Simulation summary

Within rev-vdW-DF2//r2SCAN+rVV10, the reaction In(hfac)3* → In vacancy + In(hfac)3(g) at a top In atom (originally bonded to 3 O and 3 F) on fluorine-terminated bixbyite-type In2O3(111) with a F surface density of 3.4 nm⁻² (1.78 nm² surface cell) (remark: not checked against measurements; a state may be metastable) is found to have an E_des of the etch product of 2.13 eV.

Within PBEsol (partly with r2SCAN force constants) + T-matrix and Boltzmann transport, Bi replacing As in gallium monoarsenide (GaAs) (BTE-RTA at 300 K, neutral defect density of 1e20 cm^-3) (remark: the same calculation in r2SCAN missed its lab check) is found to have a phonon frequency at 50% cumulative lattice thermal conductivity of 1.7 THz and a cutoff phonon mean free path for 50% accumulation of κ_lat of 110 nm.

the reaction Rh(Me-amd)* + O* → Rh(CH3NC(CH3)NCH2)* + OH* on Rh(111) (Me-amd: N,N'-dimethylacetamidinate) was studied in r2SCAN+rVV10//rev-vdW-DF2 (remark: this method puts whole depositions too far uphill; the slab's lower magnetic state isn't used), where its ΔE_rxn (species adsorbed separately) equals -0.17 eV.

the oxidation of the Si-Si bond in the silicon cluster model Si(OH)3-SiH3 by H2O2 in aqueous solution (extra explicit H2O: 6, etchant: 1 mol/L, reaction type: multistep oxidation) was studied in ωB97M-V/SMD//B3LYP-D4 (remark: this method missed its lab check), where its ΔG_RC relative to isolated reactants (T = 25 °C) equals 14.5 kJ/mol, its ΔG(separated reactants → intermediate adduct) at 25 °C equals 68.2 kJ/mol, its ΔG(TS2) vs. separated reactants (Si–O forming, Si–Si and O–O breaking, 2 H transfers, 25 °C) equals 94.5 kJ/mol and its ΔG_PC relative to isolated reactants (T = 25 °C) equals -537.9 kJ/mol.

Within PBEsol ΔSCF on HSE06 geometries, a Ge atom (bonded to 2 Si at 2.42 to 2.53 Å and 1 Ge at 2.47 Å; 2.0 Å from the defect's centre; 6.3 Å into the Si0.75Ge0.25 from the interface) at a Si vacancy (charge 0; 4.5 Å into the Si0.75Ge0.25 from the interface) in a stack of SiO2 on (110)-oriented Si0.75Ge0.25 strained to match the silicon lattice (remark: atoms' shifts narrowly missed their lab check; one small model of the interface) is found to have a defect-induced shift in the Ge 2p binding energy of the same atom of -0.03 eV, an initial-state Ge 2p binding energy shift relative to the same atom in the defect-free structure of 0.15 eV and a final-state contribution to the Ge 2p core-level shift relative to the same atom without the defect of -0.18 eV.

the gas-phase reaction ZnMe(NHEt) → ZnMe(NH2) + C2H4 was studied in PBE0-D3(BJ) (remark: not checked against measurements), where its heat of reaction at 298 K (ΔH, negative if exothermic) equals 74.4 kJ/mol and its ΔS of reaction at T = 298 K and p = 1 bar equals 151 J/(mol K).

Within ωB97X-D3(BJ), gaseous Zr(SiMe3)Cl3⁻ (doublet, anion of: trichloro(trimethylsilyl)zirconium) is found to have a Hirshfeld charge of the zirconium atom of 0.31 e, a Hirshfeld charge on the trimethylsilyl ligand of -0.35 e, a lowest Cl Hirshfeld atomic charge of -0.35 e, a maximum Hirshfeld partial charge among the Cl atoms of -0.31 e, a Hirshfeld spin population on the Zr atom of 0.81 and a Hirshfeld spin population on the trimethylsilyl ligand of 0.08.

Within rev-vdW-DF2, the band of the C-H stretch of CH3 bonded to N (the 4th highest in wavenumber of 5 such; 2 modes per cell) at the reacting site after the step Hf(NMe2)4 → Hf(NMe2)3* + NMe2* on bare Ru(0001) (1.0 nm² cell) (remark: not checked against measurements; the product may have lower forms) is found to have an absolute IR intensity A per cell (E-field perpendicular to the surface) of 0.2 km/mol.

gaseous BCl3(NMe3) was studied in PBE0-D3(BJ), where its B-Cl internuclear separation (center-ligand) equals 1.836 Å, its B-N internuclear separation (center-ligand) equals 1.648 Å, its q_IAO of the central B equals 0.12 e and its net atomic charge of the central boron atom by Bader partitioning equals 2.04 e.

An O atom (bonded to 2 In and 1 Ga; 3.83 Å from the defect) at an O vacancy holding one H (charge +1; as H on metal; the missing O was bonded to 1 In, 1 Ga and 1 Zn; nearest metals Zn at 1.8 Å, In at 2.2 Å, Ga at 2.7 Å, Zn at 3.3 Å and Zn at 3.7 Å) in amorphous InGaZnO_x (In/Ga/Zn molar ratio 1/3/2) was studied in r²SCAN (remark: such values missed their lab check; a learned potential made the glass), where its electric quadrupole coupling constant C_Q of the O-17 nucleus equals 3.83 MHz and its EFG asymmetry parameter η equals 0.46.

Within B3LYP-D4/C-PCM, the reaction intermediate for Si–O bond cleavage by F⁻ in Si(OH)F2-OSiH3 (SiO2 cluster model) in aqueous solution (no further explicit waters, etchant at 1 mol/L, associative path; at this point: adduct) is found to have a length of the Si–O bond to the leaving group of 1.664 Å.

gamma-Nb4N3 in I4/mmm was studied in rev-vdW-DF2, where its shortest Nb-Nb interatomic distance equals 3.047 Å, its shortest N-N interatomic distance equals 3.077 Å and its shortest nitrogen-niobium distance equals 2.157 Å.

the N dopant at the O site of amorphous Ga-Zn-O with cation ratio Ga:Zn = 1:2 (fourfold O site in the pristine host, with Ga at 1.92 Å and Zn at 1.96, 1.99 and 2.09 Å) was studied in r²SCAN (remark: a learned potential made the glass; not checked against measurements, and a related check on crystals missed; one site in one model), where its ε(+1/−1) − E_v equals 0.19 eV.

GaHF⁺ formation from gas-phase GaHFCl (e⁻ + GaHFCl → GaHF⁺ + Cl + 2e⁻) was studied in CCSD(T)//ωB97X-D3(BJ) (remark: not checked against measurements), where its thermochemical threshold E_th(0 K) equals 12.30 eV.

Within rev-vdW-DF2, the reaction Ir(acac)(CO)2* → Ir(acac)(CO)* + CO* on Ir(211) (acac: acetylacetonate) is found to have an Ir-C bond length in the transition state (breaking bond) of 2.34 Å, a modulus of the imaginary harmonic frequency of the transition structure on a rigid slab of 156 1/cm, a Bader charge on the adsorbate in the transition state (net) of -0.47 e and a ZPE correction to the forward barrier of -0.01 eV.

S at the Mo(110)/α-quartz SiO2(0001) coincidence interface with O-terminated SiO2 (most stable solute position, Γ = 1/1.19 atoms/nm², 17:6 interface supercell, twisted by 4.7°, SiO2 lattice strained -0.9% and -4.3%) was studied in r²SCAN (remark: an idealized interface, with no sites tried inside the SiO2; the partner has distorted), where its nearest Mo neighbour distance from the S solute equals 2.42 Å, its nearest O neighbour distance from the S solute equals 2.81 Å, its net Bader charge of the S solute equals -0.95 e and its Voronoi cell volume of the S solute equals 15.7 Å³.

Hf substituting for Ru at the (112) antiphase boundary in ruthenium monoaluminide (RuAl) in Pm-3m (displacement vector 1/2[11-1], after lateral displacement from the ideal structure) was studied in RPBE on r2SCAN geometries (remark: not checked against measurements), where its segregation energy at the site closest to the fault plane (negative = bound) equals -0.764 eV.

An O atom (bonded to 2 In, 1 Ga and 1 Zn; 3.72 Å from the defect) at interstitial H (charge -1; as H on metal; nearest metals Zn at 1.6 Å, Zn at 1.8 Å, Ga at 3.0 Å, Zn at 3.4 Å and Zn at 3.4 Å) in amorphous InGaZnO4 generated with a cooling rate of 3 K/ps was studied in r²SCAN (remark: not checked against measurements; a learned potential made the glass; usually not the lowest form at this charge; includes a lasting rearrangement of the glass; without the cell's charged background, about 0.2 eV higher per unit of positive charge; with the core hole its sign may differ), where its initial-state O 1s core-level binding energy shift relative to the O average in the defect-free film equals -0.04 eV and its O 1s binding energy shift without final-state effects, relative to the same atom in the absence of the defect equals -0.01 eV.

Mo(CO)6 adsorbed on β-Si3N4(0001) with 6.0 NH2 and 6.0 NH per nm² (coverage 0.67 per nm², intact) was studied in r2SCAN+rVV10 (remark: not checked against measurements), where its adsorption energy, defined as E(adsorbate/surface) − E(surface) − E(free adsorbate) equals -0.43 eV.

Within r2SCAN on r2SCAN+rVV10 geometries, a free-standing (-111) film of 5 cation layers cut from monoclinic (P21/c) Hf0.5Zr0.5O2 (Hf and Zr in alternate planes, with 1 H2O taken up on each face per 44 Å² cell) (remark: not checked against measurements; sensitive to the arrangement of H) is found to have a magnitude of the vacuum potential step across the slab of 0.57 eV.

a β-Ga2O3(-201) slab in vacuum (6 cation layers, bulk space group C2/m) (bare slab, lateral cell dimensions optimized, areas based on the original cut, indices in the 12.2 × 3.0 × 5.8 Å basis) was studied in r2SCAN+rVV10 (remark: this method missed its lab check), where its relative change in interlayer spacing from the bulk value for cation layers 1 and 2 (layer 1 at the surface, mean of the two faces) equals -26.9 %, its relative change in interlayer spacing from the bulk value for cation layers 2 and 3 (layer 1 at the surface, mean of the two faces) equals 5.2 % and its relative change in interlayer spacing from the bulk value for cation layers 3 and 4 (layer 1 at the surface, mean of the two faces) equals -0.4 %.

A substitutional Hf atom in copper (Cu) in Fm-3m was studied in RPBE on r2SCAN geometries (remark: not checked against measurements), where its impurity formation energy of Hf with μ_Hf = E_bulk(Hf) equals 0.27 eV.

Within B2GP-PLYP-D3(BJ)//ωB97X-D3(BJ), gaseous HfBr3⁻ (singlet, anion of: hafnium tribromide) is found to have a ΔE_elec(triplet − singlet) of 0.44 eV.

Si-O bond breaking by HF in the water-solvated Si(CH3)2(OH)-OSi(OH)3 cluster model of a low-permittivity organosilicate (extra explicit waters: 3, etchant: 1 M, mechanism: associative) was studied in ωB97M-V/SMD//B3LYP-D4 (remark: this method missed its lab check), where its activation free energy at 25 °C (largest rise from the reactants or any earlier minimum) equals 84.6 kJ/mol, its log₁₀(k_TST/s⁻¹) per bond (25 °C, [etchant] = 1 M) equals -2.0 and its common logarithm of the per-bond second-order rate constant k_2 in L mol⁻¹ s⁻¹ (Eyring theory, 25 °C, infinite dilution) equals -2.0.

A surface O atom (bonded to H and Si, and to Al of the adsorbate; 0.3 Å below the adsorbate-free surface's top heavy atom) beside intact adsorbed AlCl3 on dried a-SiO2 slab with a free OH coverage of 1.4 nm⁻² and strained Si exposed at the surface (coverage 0.69 × 10¹⁴ cm⁻²) was studied in r2SCAN on r2SCAN+rVV10 geometries (remark: one small patch, and a learned potential made the glass; the surface is metastable, as it has a lower form; at best metastable, as a reacted form is lower), where its ground-state q_Bader(O) equals -1.53 e and its final-state partial charge on O from Bader analysis, including the charge of the core hole equals -1.05 e.

the gas-phase dissociative electron attachment e⁻ + SiMe3Et → SiMe3 + C2H5⁻ was studied in CCSD(T)//ωB97X-D3(BJ) (remark: not checked against measurements), where its thermochemical threshold E_th(0 K) equals 4.00 eV.

Within LAK on r2SCAN geometries, β-phase Ga2O3 (C2/m) doped on O sites to Cl/(Cl + O) = 1.11 at.% (6.3×10²⁰ Cl atoms/cm³) (periodic array of neutral dopants, site beside 3 Ga (1 of them tetrahedral), at the undoped r2SCAN lattice, no spin-orbit coupling) (remark: not checked against measurements) is found to have a doping-induced valence band edge shift (aligned at the host cores) of -0.006 eV, a spectral weight retained by the valence band edge of 98 %, a Cl character at the top of the valence band of 0.5 %, a shift of the conduction band minimum on doping, referenced to the host atomic cores of 0.001 eV, a retained spectral weight at the conduction band minimum (CBM) of 99 % and a CBM weight on Cl of 0.5 %.

MoOF4(s) (P21/c chain phase, primitive cell of 8 formula units) was studied in r2SCAN-D4//rev-vdW-DF2 (remark: the same calculation in rev-vdW-DF2 missed its lab check on differences between like compounds; melting and decomposition are ignored), where its decimal logarithm of the saturated vapour pressure in Pa at -75 °C equals -3.8, its decimal logarithm of the saturated vapour pressure in Pa at -25 °C equals -0.1, its decimal logarithm of the saturated vapour pressure in Pa at 25 °C equals 2.4 and its sublimation temperature at 1 Torr vapor pressure equals 292 K.

BF* dissociation to B* and F* on the W(110) surface was studied in harmonic transition-state theory on rev-vdW-DF2 (remark: this method missed its lab check on barriers), where its decadic logarithm of the forward rate coefficient in s⁻¹ at 200 °C equals -1.9, its decadic logarithm of the forward rate coefficient in s⁻¹ at 300 °C equals 0.6, its decadic logarithm of the forward rate coefficient in s⁻¹ at 400 °C equals 2.3 and its 300 °C reverse rate constant per site at unit coverages, log10(k/s⁻¹) equals 4.5.

MgAuGa in P-62m (at the r2SCAN equilibrium geometry) was studied in HSE06 + Boltzmann transport with a constant mean free path (remark: the same calculation in r2SCAN missed its lab check; the mean Hall coefficient's sign depends on the scattering that is assumed), where its initial slope dρ_H/dB of the ordinary Hall resistivity for B ∥ a at 295 K (negative if electron-like) equals -0.258 ×10⁻¹⁰ m³/C, its weak-field ordinary Hall constant at 295 K for a c-axis field (positive if hole-like) equals 0.215 ×10⁻¹⁰ m³/C and its ordinary R_H at 295 K (low-field limit, directional average, negative if electron-like) equals -0.100 ×10⁻¹⁰ m³/C.

Within r²SCAN, a Si vacancy near the interface of SiO2 on the polar faces of 4H-SiC (5.8 Å into the 4H-SiC from interface 1, the Si face, (0001), of 4H-SiC against SiO2, at a site bonded to 4 C) (remark: one site in one model; shallow levels aren't counted; the defect moves or rebonds away from this site) is found to have a most stable defect charge state at the valence-band edge of 4H-SiC of 2 e and an equilibrium charge state at E_F = E_C in 4H-SiC of -3 e.

the Au adatom on Al-terminated fluorite AuAl2(111) (ideal cut, lowest-energy termination) was studied in r2SCAN + transition-state theory with r2SCAN vibrations (remark: this method missed its lab check on pure metals' adatoms; this ideal face wouldn't be stable in equilibrium), where its log10[D_defect (cm²/s)] at T = 300 °C equals -9.5, its log10 [δ_sD_s (cm³/s)], 100 °C, stoichiometric compound equals -25.4, its log10 [δ_sD_s (cm³/s)], 300 °C, stoichiometric compound equals -20.2 and its log10 [δ_sD_s (cm³/s)], 400 °C, stoichiometric compound equals -18.8.